DFT results

compound & symmetry & system & functional & result & experiment \\
\hline
ZnCa2AsN & #11 & - & HSE06 & calculated bandgap energy 1.45 eV & - \\
PdMg & #123 & - & linear response in r2SCAN & electron-phonon coupling parameter λ_el-ph 0.22 & - \\
TaY3O7 & #20 & - & Boltzmann equation in the hybrid HSE06 & relative coherence contribution to the lattice thermal conductivity at 300 K (BTE, HSE06) 22.43 %; max/min LTC anisotropy at 300 K (DFT-HSE06 + BTE) 1.47; HSE06 lattice thermal conductivity along the least conductive direction at 300 K 2.46 W/m-K; average phonon linewidth as a percentage of frequency at 300 K from a BTE calculation at the HSE06 level 3.66 %; mean phonon thermal conductivity at 300 K from Boltzmann transport with the HSE06 hybrid functional 2.88 W/m-K & - \\
ZnCu2SiSe2S2 & #5 & - & r2SCAN & theoretical density 4.72 g/cc; formation energy with respect to competing phases 9 meV per atom; cohesive energy per atom 3.69 eV per atom & - \\
AuSr2Sb & #225 & - & HSE06 with independent particles, at long wavelengths & static birefringence Δn (HSE06, IPA) 0.000; static refractive index (HSE06, independent-particle approximation) 4.33 & - \\
Sn3Mg2Li3 & #71 & - & r2SCAN+rVV10 & bulk modulus 41 GPa & - \\
YSbSe3 & #11 & - & DD-RSH-CAM with spin-orbit coupling & calculated bandgap energy 1.40 eV & - \\
Gd5Te7 & #12 & (0 0 1) facet & r2SCAN & E_surf 0.38 J/m2 & - \\
Al3AgY2 & #166 & spin-orbit: if heavy & linear response in r2SCAN & electron-phonon coupling parameter λ_el-ph 0.35 & - \\
BeZnTe2 & #122 & - & r2SCAN & theoretical density 5.37 g/cc; formation energy with respect to competing phases 7 meV per atom & - \\
Bi3In3Y10 & #189 & wavelength: 633, thickness: 10 & PBEsol & CIELAB yellow-blue coordinate b* 5; C* 5; flat-surface solar absorptance 50 %; T_vis (daylight, 10 nm thick film) 28 %; width of the spectral range with hyperbolic behavior 0.00 eV; difference in reflectivity between polarization directions at a wavelength of 633 nm 3 points & - \\
scandium digermanide & #63 & (1 1 1) facet & r2SCAN & work function Φ 4.14 eV & - \\
rock-salt CdS & Fm-3m & - & HSE06 & ΔE_f -0.64 eV per atom & CdS (α, wurtzite, P63mc): formation enthalpy = -34.5 kcal/mol (298 K) \\
Y4P3S & I4/mmm & - & r2SCAN+rVV10 & difference in reflectivity between polarization directions at a wavelength of 1550 nm 1 points & - \\
hexagonal ditantalum nitride & #162 & - & r2SCAN+rVV10 & ρλ 16.6 10⁻¹⁶ Ω m²; product of bulk resistivity and mean free path along the most favourable axis 10.3 10⁻¹⁶ Ω m²; worst-axis ρλ product 23.9 10⁻¹⁶ Ω m²; transport spin polarization (negative if minority spins dominate) 0.00 % & - \\
TaCo2B2 & I4/mmm & - & r2SCAN & modulus of rigidity 202 GPa; tensile modulus 499 GPa & - \\
Zn4HgS5 & #160 & - & r2SCAN+rVV10 & LTC in the direction of easiest heat flow at 300 K from the phonon Boltzmann equation at the r2SCAN level 3.97 W/m-K & - \\
Sn2TlTe3 & #71 & (0 1 1) facet & r2SCAN+rVV10 & E_surf 0.35 J/m2 & - \\
Co4Y8Sr & #87 & - & r2SCAN & width of the spectral range with hyperbolic behavior 0.00 eV; C* 2; lightness L* 82; a* (CIE 1976 L*a*b*) -1; CIELAB yellow-blue coordinate b* 1; lowest plasma energy ħω_p over all polarisations 2.02 eV & - \\
Zr6P2O & #12 & - & r2SCAN & calculated bandgap energy 0.00 eV & - \\
Pt3Ca & #221 & - & r2SCAN & ΔE_f -0.64 eV per atom & - \\
Zn2Ni4Y3 & #38 & compare: mixture & RPBE against the same mixture relaxed again & RPBE formation energy with respect to the mixture of competing phases 36 meV per atom & - \\
Cd7Ag & #187 & (0001) facet & PBEsol & E_surf 0.46 J/m2 & - \\
Ni2NbTe3 & #11 & (1 0 -1) facet, ISPIN = 1 & r2SCAN+rVV10 & E_surf 0.20 J/m2 & - \\